Calculations on Rb2NaAsCl6 (space group I4/m) with r²SCAN+rVV10 yield an energy offset between the first and second valence bands of 0.77 eV.
Calculations on CsBeScTe3 (space group Cmcm) with r²SCAN+rVV10 yield an energy offset between the first and second valence bands of 0.22 eV.
Calculations on SrPdV2O8 (space group P-3m1) with DFT-r2SCAN yield an energy offset between the first and second valence bands of 0.07 eV.
Calculations on CdSiAsP (space group Cc) with DFT-r2SCAN yield an energy offset between the first and second valence bands of 0.23 eV.
Calculations on Na3Ho2ErS6 (space group C2/m) with DFT-r2SCAN yield an energy offset between the first and second valence bands of 0.00 eV.
With r²SCAN+rVV10, we obtain for C8H4O6U (space group C2/c) an energy offset between the first and second valence bands of 0.00 eV.
With r²SCAN+rVV10, we obtain for C8H8N2S (space group P-1) an energy offset between the first and second valence bands of 0.01 eV.
Calculations on Ca3CeTh2P6 (space group C2/m) with r²SCAN+rVV10 yield an energy offset between the first and second valence bands of 0.00 eV.
With r²SCAN+rVV10, we obtain for RbNaThCl6 (space group P-31c) an energy offset between the first and second valence bands of 0.00 eV.
Calculations on C12H18N2O4 (space group P2_1) with r²SCAN+rVV10 yield an energy offset between the first and second valence bands of 0.06 eV.
With r²SCAN+rVV10, we obtain for AlGeTe (space group R-3m) an energy offset between the first and second valence bands of 0.41 eV.
Calculations on Li4O(CO3) (space group Cm) with DFT-r2SCAN yield an energy offset between the first and second valence bands of 0.18 eV.